Crystal, System, Method, Remark, Result
"OH-terminated m-HfO2(-111) (terminal OH: 2.3 nm⁻², bridging OH: 2.3 nm⁻²)", "V atom (in Cl2OV; bonded to O and 2 Cl, and to 2 O of the surface) of the adsorbed product of the step O-H* + VOCl3 → O-VOCl2* + HCl, adsorbed at a surface density of 0.76 × 10¹⁴ per cm²", r²SCAN ΔSCF on r²SCAN+rVV10 geometries, "its lab check passed, but had no case like this; its calibration, in a metal, may not carry over; the product may have lower forms; less sure, as electrons probably drifted into a level that the hole pulls down; less sure for a transition metal in a compound", "V 2p3/2 core-level binding energy (CLBE, from the surface's pre-adsorption vacuum level, aligned to one measured peak) 522.32 eV"
Ru(10-10) with 1.1 F per nm² on its terrace, "etch step *RuO2 + *F → RuO2F(g) (the Ru is an adatom, and takes F from the terrace), 0.92 nm² cell", transition-state theory on rev-vdW-DF2//r²SCAN+rVV10, not checked against measurements; its electronic state is in doubt; r2SCAN+rVV10's magnetism here may be an artefact; the products lie above the transition state, log10 of the rate constant for crossing the barrier (in s⁻¹) at 25 °C 0.6; log10 of the rate constant for crossing the barrier (in s⁻¹) at 250 °C 5.7; log10 of the rate constant for crossing the barrier (in s⁻¹) at 600 °C 8.4
in-plane W diffusion along the coincidence interface between Rh(111) and Si-terminated 3C-SiC(111), "4:3 lattice match, 30° rotation, strains of 0.7% and 0.7% in SiC", DFT (r2SCAN), this method missed its lab check; an idealized interface, "activation energy Q for diffusion parallel to [-101], incl. any defect formation 3.68 eV; activation energy Q for diffusion parallel to [1-21], incl. any defect formation 3.68 eV; minimum activation energy over directions, referenced to bulk diffusion -0.49 eV; Ea,gb(min) − Ea,bulk + ΔE_seg -0.56 eV"
*HCOOH + *F → *HCOO + *HF on Pt(111), -, rev-vdW-DF2, not checked against measurements, "reaction energy E_rxn, non-interacting separate adsorbates -0.60 eV"
amorphous InGaZnO_x (In/Ga/Zn molar ratio 2/3/1), "In atom (neighbours O at 2.12, 2.13 and 2.20 Å; H at 1.93 Å; nearest metal Ga at 2.85 Å; 1.93 Å from the defect) at an O vacancy holding one H (charge 0; as H on metal; the missing O was bonded to 2 In, 1 Ga and 1 Zn; nearest metals In at 2.0 Å, Zn at 2.2 Å, Ga at 2.4 Å, In at 2.9 Å and Ga at 3.5 Å)", DFT (r2SCAN), not checked against measurements; a learned potential made the glass; it may ionize in a larger cell; this method's Ga and In couplings were 30 to 70% too small in two measured radicals; the isotropic part lacks core polarization; this form is never the stable one in HSE06, ¹¹⁵In Fermi contact hyperfine coupling 723 MHz; principal hyperfine parameter Aii of ¹¹⁵In (smallest in magnitude) 658 MHz; ¹¹⁵In HFCC (intermediate-magnitude principal component) 664 MHz; largest-magnitude principal value of the ¹¹⁵In hyperfine tensor 848 MHz
AlN (aluminum nitride), "Zr–Mg defect pair (Zr_Al–Mg_Al), charge -1, spin 1/2, about Cs symmetry, nucleus: Al with 4 N at 1.86 to 1.91 Å, 3.3 Å from the atom with the most spin, mean of 2 alike", DD-PBE0 on HSE06 geometries, -, ²⁷Al nuclear quadrupole coupling constant (NQCC) -3.29 MHz; ∫(ρ↑ − ρ↓) dV over the atom's Voronoi cell 0.012 electrons
amorphous InGaZnO_x (In/Ga/Zn molar ratio 3/2/1), "O atom (bonded to 1 In and 2 Ga; 2.90 Å from the defect) at an O vacancy (charge +2; the missing O was bonded to 1 In and 2 Ga; nearest metals Ga at 1.7 Å, In at 2.3 Å, Ga at 2.9 Å, Ga at 3.0 Å and In at 3.5 Å)", DFT (r2SCAN), such values missed their lab check; a learned potential made the glass, ¹⁷O quadrupolar coupling constant C_Q 5.10 MHz; electric field gradient asymmetry parameter 0.12
amorphous phase of InGaZnO4 (3 K/ps quench), "O atom (bonded to 2 In and 1 Ga; to 2 In, 1 Ga and 1 Zn without the defect; 3.45 Å from the defect) at interstitial H (charge +1; as a hydroxyl; nearest metals Zn at 2.3 Å, Zn at 2.4 Å, Zn at 2.5 Å, Ga at 2.6 Å and In at 2.9 Å)", DFT (r2SCAN), such values missed their lab check; a learned potential made the glass; includes a lasting rearrangement of the glass, ¹⁷O quadrupolar coupling constant C_Q -4.64 MHz; electric field gradient asymmetry parameter 0.58